Calculated properties

With BLYP, we obtain for the (100) surface of SrMnSb2 [P4/nmm] (4.4 Å film) (remark: not the ground state) an electronic density of states near the Fermi level (within about 0.2 eV) of 0.499 states/eV per atom, a spin polarization near the Fermi level of -34.77 % and a largest on-site spin moment of 3.644 μB.

With PBEsol+DMFT, we obtain for the (110) surface of RuPtP [F-43m] (3.9 Å film) a largest paramagnetic-state d-shell local moment at long times of 0.432 μB, an instantaneous d-shell moment (maximum over sites) of 1.568 μB and a ratio of the quasiparticle effective mass to the band mass of 1.362.

Calculations on the (101) surface of CrSi [P4/nmm] (10.3 Å film) with HSE06 (remark: doubtful: it includes the strain energy of another functional's geometry) yield a γ_surf of 3.0 J m-2.

With LDA+SOC, we obtain for an Os dopant on a Fe site in B2 FeSi (12.5% Os doping) an electronic density of states near the Fermi level (within about 0.4 eV) of 0.444 states/eV per atom.

Calculations on the (10-11) surface plane of Al3Mg3Zn [P6_3/m, No. 176] (7.7 Å thick) with HSE06 (remark: doubtful: it includes the strain energy of another functional's geometry) yield a γ_surf of 0.9 J m-2.

With GFN1-xTB (tight binding), we obtain for MgCuAgI4 [I-4] a bulk modulus B0 of 15 GPa.

With HSE06, we obtain for Au3V2 [P4/nmm, No. 129] (remark: doubtful: the cells may be in different spin or electronic states, so their differences needn't come from the stated change) an electronic density of states near the Fermi level (within about 0.2 eV) of 0.409 states/eV per atom and a spin polarization near the Fermi level of 14.66 %.

With r2SCAN, we obtain for Nb substituting for V (next to 8 Pd and 4 V) in V3Pd5 [Cmmm] (1 in 12) an electronic density of states near the Fermi level (within about 0.4 eV) of 1.030 states/eV per atom.

With TM, we obtain for a Ga dopant on an Al site in AlZnZr2 [I4/mmm, No. 139] (1 out of 8) (remark: doubtful: it includes the strain energy of another functional's geometry) a substitution energy of -0.4 eV.

Calculations on GaLaO4Sr [I4mm, No. 107] with PBEsol yield a volume of 13 Å³ per atom.

With PBEsol, we obtain for Al4In2P3Sb3 [P3m1, No. 156] an elastic stiffness c33 of 118.4 GPa, an elastic stiffness c44 of 25.22 GPa, a Poisson's ratio (Voigt–Reuss–Hill average) of 0.291 and a Vickers hardness HV from an empirical formula of 4.292 GPa.

Calculations on the (1 0 0) surface plane of O3VZn [Pnma, No. 62] (5.1 Å thick) with PBEsol yield a γ_surf of 1.0 J m-2.